Compound, Space group, Theory, net magnetic moment μ [μB per atom]
GaCaGe, P6₃/mmc, r²SCAN, 0.00